Q: What does DFT (r2SCAN) give for Fe3RuCoNi2 (Amm2)?
A: The electronic DOS in a window of about ±0.4 eV centered on the Fermi energy is 0.789 states/eV per atom, the spin polarization near E_F is -45.05 % and the maximum site-projected spin moment is 3.106 μB.

Task: estimate the mBEEF result for a Zr_{Ca} center in CaYPd6 (No. 123) (1 in 4).
Answer: electronic DOS in a window of about ±0.4 eV centered on the Fermi energy 0.690 states/eV per atom

Q: What does vdW-DF-cx give for a neutral Hf_{Ru} center in HfRu3C (No. 221) (40-atom cell)?
A: The electronic DOS in a window of about ±0.4 eV centered on the Fermi energy is 0.389 states/eV per atom.

Q: What does SOGGA give for In substituting for Ge (site 1 of 3) in La2Cu3GaGe4 (P-4m2) (1 in 16)?
A: The electronic DOS in a window of about ±0.4 eV centered on the Fermi energy is 0.280 states/eV per atom.

Task: estimate the DFT (r2SCAN) result for a Zn_{Al} center (12-fold site) in Ir5Al6 (No. 12) (1 in 18).
Answer: electronic DOS in a window of about ±0.4 eV centered on the Fermi energy 0.232 states/eV per atom

Task: estimate the DFT (LDA) result for a Se_{O} center in rutile vanadium(IV) oxide (No. 136) (25% Se).
Answer: electronic DOS in a window of about ±0.4 eV centered on the Fermi energy 0.588 states/eV per atom, spin polarization near E_F 67.49 %, total magnetic moment per cell 2 μB and maximum site-projected spin moment 1.297 μB

Task: estimate the DFT (r2SCAN) result for a Cu_{Rh} center (site 2 of 2) in NbRh (No. 10) (1 in 12).
Answer: electronic DOS in a window of about ±0.4 eV centered on the Fermi energy 0.878 states/eV per atom

Q: What does DFT-PBEsol give for a neutral V_{Ga} center (site 2 of 5) in Sr2MgGa7 (No. 115) (30-atom cell) (remark: doubtful: it relaxed to a cell whose proportions differ from the given one's by over 8%)?
A: The electronic DOS in a window of about ±0.4 eV centered on the Fermi energy is 0.308 states/eV per atom.

Q: What does hybrid DFT (HSE06) give for a neutral Au vacancy in Y4Rh3Au (P4/mmm) (32-atom cell)?
A: The electronic DOS in a window of about ±0.4 eV centered on the Fermi energy is 0.465 states/eV per atom.

Q: What does r2SCAN+SOC give for a neutral Ti_{Ta} center in Ti3TaC2 (No. 194) (48-atom cell)?
A: The electronic DOS in a window of about ±0.4 eV centered on the Fermi energy is 0.585 states/eV per atom.

Task: estimate the r2SCAN+SOC result for Sb substituting for Si (site 1 of 4) in Sn4Si4C3Ge5 (P1) (1 in 8).
Answer: electronic DOS in a window of about ±0.4 eV centered on the Fermi energy 0.092 states/eV per atom

Q: What does DFT (r2SCAN) give for Mg15InCu4Ga4 (No. 5)?
A: The electronic DOS in a window of about ±0.4 eV centered on the Fermi energy is 0.351 states/eV per atom.